At the ωB97M-V//ωB97X-D3(BJ) level, gaseous Se(OEt)2 (name: diethoxoselenium) (remark: not checked against measurements) shows a VIE of 8.48 eV, an adiabatic ionization energy (AIE) of 8.02 eV and an AEA of 0.78 eV.

At the PBE0-D3(BJ)//ωB97X-D3(BJ) level, gaseous GaCpMe (name: (cyclopentadienyl)(methyl)gallium) (remark: not checked against measurements) shows a VIE of 6.83 eV, an adiabatic ionization energy (AIE) of 5.36 eV, a vertical electron affinity EA_v of 0.72 eV, an adiabatic electron affinity (rearranged anion) of 1.55 eV and a VDE (rearranged anion) of 2.22 eV.

According to ωB97M-V//ωB97X-D3(BJ), gaseous Mo(CO)4(NMe3) (name: tetracarbonyl(trimethylamine)molybdenum) (remark: not checked against measurements) has a VIE of 7.24 eV, a vertical electron affinity EA_v of 0.69 eV, an AEA of 0.97 eV and a VDE of the anion of 1.32 eV.

According to ωB97M-V//ωB97X-D3(BJ), gaseous Mo(NCMe)2 (name: bis(acetonitrile)molybdenum) (remark: not checked against measurements) has a VIE of 3.89 eV and an adiabatic ionization energy (AIE) of 3.88 eV.